Simulation summary

[B2GP-PLYP-D3(BJ)//ωB97X-D3(BJ)] the gas-phase dissociative ionization e⁻ + IrF(NH2) → Ir(NH2) + F⁺ + 2 e⁻ (remark: not checked against measurements; a ground state's spin is unsure; spin-contaminated): reaction threshold energy from thermochemistry at 0 K = 21.99 eV
[DFT-r2SCAN] amorphous In-Ga-Zn oxide (In:Ga:Zn = 4:1:1), In atom (bonded to 6 O; 3.53 Å from the defect) at an O vacancy (charge 0; the missing O was bonded to 1 In and 2 Ga; nearest metals Ga at 1.4 Å, In at 1.9 Å, Ga at 2.0 Å, In at 3.5 Å and In at 3.6 Å) (remark: not checked against measurements; a learned potential made the glass; with the core hole its sign may differ): In 1s binding energy shift in the initial-state approximation, relative to the In mean in the pristine film = 0.72 eV, initial-state ΔBE(In 1s) vs. the same atom without the defect = 0.13 eV
[DFT-r2SCAN] InGaZnO4 (amorphous, low density, 5.53 g/cm³), Zn atom (bonded to 4 O; 3.62 Å from the defect) at interstitial H (charge -1; as H on metal; nearest metals In at 1.9 Å, In at 2.0 Å, Zn at 2.2 Å, Ga at 3.2 Å and Zn at 3.3 Å) (remark: such values missed their lab check; a learned potential made the glass; usually not the lowest form at this charge): ⁶⁷Zn quadrupole coupling constant (C_Q) = 29.1 MHz, EFG tensor asymmetry = 0.62
[DFT-PBEsol] cation-deficient wurtzite Zn0.67Mg0.33O with 2.08% of cation sites vacant to compensate Ce on 2.08% of cation sites, stress-free, one quasi-random Zn30Mg16CeO48 cell (remark: the same calculation in HSE06 missed its lab check): calculated electronic band gap (counting any defect levels) = 1.27 eV
[scalar-relativistic CCSD(T)] single gas-phase pair of neutral Ca and Ba atoms, lowest electronic state found, relative to the separate atoms (remark: not checked against measurements): interaction energy at a separation of 1.6 Å = 26.31 eV, interaction energy at a separation of 1.8 Å = 14.48 eV, interaction energy at a separation of 2 Å = 8.206 eV, interaction energy at a separation of 2.2 Å = 4.949 eV
[LAK on r2SCAN geometries] In2O3 in the amorphous state, In atom (bonded to 4 O; 3.84 Å from the defect) at an O vacancy (charge +2; the missing O was bonded to 3 In; nearest metals In at 2.4 Å, In at 2.6 Å, In at 2.8 Å, In at 3.8 Å and In at 3.9 Å) (remark: such values missed their lab check, which had only other elements; a learned potential made the glass): QCC C_Q for In-115 = -235 MHz
[BEEF-vdW on rescaled rev-vdW-DF2 geometries] Pt_Ir substitutional defect in the outermost plane of the stepped Ir(211) facet (remark: the same calculation in rev-vdW-DF2 missed its lab check on pure metals): formation energy of substitutional Pt on the Ir site (referenced to the elemental solids) = -0.59 eV, E_segr from a like site at 4.6 Å depth to this site (negative if exothermic) = -0.88 eV
[DFT-PBEsol] hydroxylated monoclinic HfO2(-111), with 2.3 terminal OH and 2.3 bridging OH per nm², band of the torsion of CH3 bonded to Si (one mode per cell) at the reacting site after the step O-H* + SiMe2(NMe2)2 → O-SiMe2(NMe2)* + HNMe2, 1.3 nm² cell (remark: not checked against measurements; the product may have lower forms; less sure, as it couples to atoms that were held): IR band intensity per simulation cell (electric field along the surface normal) = 0.4 km/mol
[RPBE//rev-vdW-DF2] elementary step CH2CHO* + * → CH2CO* + H* on Cu(111) (remark: not checked against measurements): surface reaction energy ΔE, each adsorbate in its own cell = 0.38 eV
[transition-state theory on rev-vdW-DF2//r2SCAN+rVV10] bare TiN(100), reaction InCp → C5H4In* + H* (by C-H scission, with the H going to the surface's N; InCp = (cyclopentadienyl)indium), 1.16 nm² cell, gas at 10 Pa (remark: this method missed its lab check on sticking probabilities; its electronic state is in doubt; with estimated vibrations): log10 of the rate constant from the adsorbed state in s⁻¹ at 250 °C = 1.4
[RPBE] Ag3Pt [Pm-3m, No. 221] (remark: not checked against measurements): dimensionless electron–phonon coupling λel-ph = 0.129, transport EPC constant λtr = 0.121, ω_log = 10.8 meV
[r2SCAN ΔSCF on r2SCAN+rVV10 geometries] bare RuAl(110) surface, F atom (bonded to Ti) of intact adsorbed TiF4, coverage 1.00 per nm² (remark: its lab check passed, but had no case like this): F 1s binding energy (referenced to the Fermi level, calibrated to one measured line) = 683.94 eV